compound	space group	functional	bulk modulus B [GPa]
Sc4Ti3O12	R-3	SevenNet-l3i5 (machine-learned potential)	177
NaMgSb	P4/nmm	PET-MAD-S 1.6 (machine-learned potential)	29